DFT results

compound; symmetry; functional; remark; formation energy [eV per atom]
In4GaP5; R3m; TM; -; -0.18
orthorhombic BeHgMgTe3; Imm2, No. 44; HSE06; -; -0.54
Hf4ZnGaN2; P-6m2; rVV10; -; -1.05
IrGe2; Fm-3m; HSE06; doubtful: it includes the strain energy of another functional's geometry; -0.29
MoIr5; Cmmm; r2SCAN+SOC; doubtful: it includes the strain energy of another functional's geometry; -0.21
orthorhombic barium zirconium trisulfide; Cmmm, No. 65; HSE06; -; -2.00
cubic MnPd7; Fm-3m, No. 225; LDA; "not the ground state; doubtful: it includes the strain energy of another functional's geometry"; -0.01
monoclinic Na2LaBiS4; P2/m, No. 10; SOGGA; doubtful: it includes the strain energy of another functional's geometry; -1.27
monoclinic SrAu2In5; C2/m, No. 12; MACE-MPA-0 (machine-learned potential); -; -0.35
LaHTeS; Pm; rev-vdW-DF2; -; -1.16
trigonal Ge5Si7; P3m1, No. 156; PET-OMAD-S (machine-learned potential); -; 0.01
PbZn4Te2Se3; Cm; PET-OMAD-S (machine-learned potential); -; -0.46
rhombohedral bismuth scandium oxide; R3c, No. 161; r²SCAN; -; -2.55
TiP-type hafnium monophosphide; P63/mmc, No. 194; PBEsol; -; -1.37
tetragonal LaIr2B2C; I4/mmm, No. 139; r²SCAN; -; -0.66
rhombohedral In2SiO; R-3m, No. 166; PBEsol; -; -0.36
CdTlSbTe; R3m; PET-OMat-S (machine-learned potential); -; -0.14
tetragonal Pd2Au2Zn; I4/mmm, No. 139; PBEsol; -; -0.31
cubic HfCu4Au; F-43m, No. 216; vdW-DF-C09; -; -0.32
cubic OsPdP; F-43m, No. 216; PET-OMat-S (machine-learned potential); -; -0.22
hexagonal NaBeSb; P-6m2, No. 187; HSE06; doubtful: it includes the strain energy of another functional's geometry; -0.23
orthorhombic YRhZn; Cmcm, No. 63; PBEsol; -; -0.68
Pd2Ag2Al; I4/mmm; LDA+SOC; doubtful: it includes the strain energy of another functional's geometry; -0.47
trigonal HfPt2S5Se; P3m1, No. 156; rev-vdW-DF2; -; -0.92
D019 Ti3In; -; r2SCAN+SOC; -; -0.19
trigonal Cd5SnS4Se2; P-3m1, No. 164; AM05; doubtful: it includes the strain energy of another functional's geometry; -0.50
tetragonal CoZn3Te4; P-42m, No. 111; LDA; doubtful: it includes the strain energy of another functional's geometry; -0.20
trigonal LaScNi2Ga2; P-3m1, No. 164; SOGGA; -; -0.61
rhombohedral FrInSe2; R-3m, No. 166; PBEsol; -; -0.78
tetragonal MgZn4S3Te2; I-4m2, No. 119; PBEsol; -; -0.67
orthorhombic CaYAgSe3; Cmcm, No. 63; PBEsol; -; -1.47
hexagonal PdAg; P-6m2, No. 187; MS2; -; -0.04